Calculated properties

[PET-OMAD-S+D3(BJ) (machine-learned potential)] AgMgCsS2 (Cmme), +1.5% isotropic strain within the (010) plane: mean atomic volume = 25 Å³ per atom
[hybrid DFT (HSE06)] AuPt2Mg3 (P4/mmm): E_f = -0.8 eV atom⁻¹
[SOGGA11] Hf2TiTe6 (C2/m) (remark: doubtful: it includes the strain energy of another functional's geometry): E_f = -0.9 eV atom⁻¹
[hybrid DFT (HSE06)] CoPt2Ni (P4/mmm) (remark: doubtful): E_f = -0.4 eV atom⁻¹
[DFT (r2SCAN)] ordered RhCd0.5Hg1.5 (Cmmm), -3% uniaxial strain parallel to [010]: unit-cell edge length a = 4.268 angstrom, b-axis length = 12.49 angstrom, lattice parameter c = 4.018 angstrom, mass per unit volume = 14.26 g/cm3, average nearest-neighbour interatomic distance = 2.831 angstrom, shortest bond length from Cd to its first coordination sphere = 2.899 angstrom
[DFT-LDA] Hf2GeN4 (I-42d), -1.2% uniaxial strain parallel to [001]: computed E_g = 1.4 eV
[DFT (r2SCAN)] cubic BaSi2, +1.2% isotropic strain within the (001) plane: lowest q = 0 optical phonon frequency ν_opt (minus sign if imaginary) = 56.56 cm⁻¹
[hybrid DFT (HSE06)] MoTa4VC6 (P-3m1): computed E_g = 0.0 eV
[DFT (r2SCAN)] BiLaNa2SeS3 (Pm): mass per unit volume = 4.633 g/cm3, average nearest-neighbour interatomic distance = 2.886 angstrom, unit-cell edge length a = 7.173 angstrom, b-axis length = 4.176 angstrom, lattice parameter c = 7.217 angstrom, lattice parameter β (conventional cell) = 109.4 deg
[MACE-MPA-0 (machine-learned potential)] ZnAgSbO4 (I-4) (remark: without LO-TO splitting): highest optical phonon frequency at Γ = 693 cm⁻¹
[DFT-LDA] AlSc2N3 (I4/mmm), +1.5% uniaxial strain parallel to [001]: computed minimum direct band gap = 0.316 eV
[hybrid DFT (HSE06)] K2Mg3SiP4 (C222): computed minimum direct band gap = 2.480 eV
[MACE-MPA-0 (machine-learned potential)] NaAg4Br5 (I4/mmm), -0.8% biaxial strain in the (001) plane: lowest q = 0 optical phonon frequency ν_opt (minus sign if imaginary) = 20.78 cm⁻¹
[GFN1-xTB (tight binding)] Al2GaP3 (P3m1), -3.6% isotropic strain within the (0001) plane: mean atomic volume = 21 Å³ per atom
[DFT (PBEsol)] ZrWSiGe (Pmm2): N(E) within ~0.2 eV of E_F = 0.387 states/eV per atom
[DFT (PBEsol)] Hf2Ta2CN3 (P4mm), on the lattice of Hf2Zr2CN3: N(E) within ~0.2 eV of E_F = 0.344 states/eV per atom